r2SCAN predicts that LaSc2Si4 in Immm (-1% biaxial strain in the (001) plane) has a density of states N(E) averaged over approximately EF ± 0.2 eV of 0.408 states/eV per atom, an E_strain of 2.859 meV per atom and a mean biaxial stress (tension positive) of -2.332 GPa.

HSE06 gives GaCuPd2 in P4/mmm, no. 123 a density of states N(E) averaged over approximately EF ± 0.2 eV of 0.153 states/eV per atom and an average vF of 7.314 10⁵ m/s.

WC predicts that Pt5Zn3 in Cmmm has a density of states N(E) averaged over approximately EF ± 0.2 eV of 0.550 states/eV per atom.

PBEsol gives Cs2Cu2CrTe4 in C2/m a density of states N(E) averaged over approximately EF ± 0.2 eV of 0.355 states/eV per atom, a spin polarisation near the Fermi level of 17.46 % and a largest atomic spin magnetic moment of 3.047 Bohr magnetons.

r2SCAN predicts that TcBa2O4 in I4/mmm, no. 139 has a density of states N(E) averaged over approximately EF ± 0.2 eV of 0.368 states/eV per atom.

r2SCAN+rVV10 gives VBSe in R-3m, no. 166 a density of states N(E) averaged over approximately EF ± 0.2 eV of 0.324 states/eV per atom.

HSE06 gives TmCd3 in Pm-3m a density of states N(E) averaged over approximately EF ± 0.2 eV of 0.468 states/eV per atom, a spin polarisation near the Fermi level of -0.29 % and a largest atomic spin magnetic moment of 1.071 Bohr magnetons.

PBEsol gives PdIrSi in P4/nmm, no. 129 a density of states N(E) averaged over approximately EF ± 0.2 eV of 0.684 states/eV per atom.